Rh, substitutional vanadium, 3.7% V-doped
functional: r²SCAN
DOS within ~0.4 eV of E$_F$: 1.200 states/eV per atom